a single Mn adatom at an A step (with a square microfacet) of Ti(0001)
functional: DFT-PBEsol
remark: the same calculation in r2SCAN+rVV10 missed its lab check on barriers; the adatom is metastable, as it's lower once it enters or rearranges the surface; it may sink or react before it hops; a lower route may have been missed; the program warned about an electronic state; functionals disagree on its spin
energy barrier for hops parallel to the step, at its lower edge: 0.598 eV

Ti(N(CH3)2)2Cl2 adsorbed on Si-terminated C54-TiSi2(111) precovered with 7.3 CH3 per nm², A = 1.36 nm²
functional: rev-vdW-DF2
remark: this method missed its lab check on clean surfaces; the surface itself rearranges; the layer rearranges into a lower form than its reference; an adsorbed state may be short-lived; the layer has a lower arrangement that the search missed; may include a further rebuilding of the surface; it binds differently on the clean surface
weakening of adsorption relative to the clean surface (positive if weaker): 1.35 eV

interface-adjacent H interstitial at the coherent In0.5Ga0.5P/GaAs(001) heterointerface, 0.4 Å into the GaAs from interface 1, bonded to 1 P at charge +1, bonded to 1 Ga at charge -1, Fermi level at the VBM of GaAs, against H2 molecules
functional: DFT-HSE06
remark: one site in one model; not checked against measurements
formation energy, charge state +1: 0.61 eV
formation energy, charge state 0: 1.80 eV

hexagonal gallium nitride, Cd_{Ga}-S_{N} complex, charge state 0
functional: DFT-r2SCAN
remark: such values missed their lab check
initial-state N 1s core-level binding energy shift relative to the pristine crystal for an atom 2.6 Å from the defect center: -0.58 eV
N 1s binding-energy shift from the defect-free crystal in the initial-state approximation (average of 2 atoms 2.7 Å from the defect center): -0.54 eV
initial-state N 1s core-level binding energy shift relative to the pristine crystal for an atom 3.9 Å from the defect center: 0.11 eV
initial-state N 1s core-level binding energy shift relative to the pristine crystal for an atom 4.0 Å from the defect center: 0.11 eV
N 1s binding-energy shift from the defect-free crystal in the initial-state approximation (average of 2 atoms 4.2 Å from the defect center): 0.11 eV